PBEsol run on ScAlSi2O7 [C2] finished: me* = 1.39 m_e